Formula & Symmetry & Case & Theory & Remark & Isotropic hyperfine coupling constant of ¹⁷⁷Hf [MHz] & Axial part (A∥ − A$_{iso}$)/2 of the ¹⁷⁷Hf hyperfine tensor [MHz] \\
\hline
ferroelectric orthorhombic hafnium dioxide & - & substitutional tantalum impurity at the hafnium site neighboring a hydrogen interstitial (Ta$_\text{Hf}$–H$_\text{i}$), charge -3, spin 1/2, about C1 symmetry, nucleus: Hf with 7 O at 2.04 to 2.27 Å, 3.47 Å from the atom with the most spin & r2SCAN on HSE06 geometries & hardly checked against measurements for such a metal; the electron may be partly the host's own; the isotropic part lacks core polarization & 16.0 & 0.19 \\
HfZrO4 & Pc & W on Hf's site next to interstitial H, polar orthorhombic phase, Hf and Zr in alternate (001) planes, charge +1, spin 1, about C1 symmetry, nucleus: Hf with 7 O at 2.04 to 2.26 Å, 3.48 Å from the atom with the most spin & r2SCAN on HSE06 geometries & hardly checked against measurements for such a metal; the isotropic part lacks core polarization & 6.35 & 0.33 \\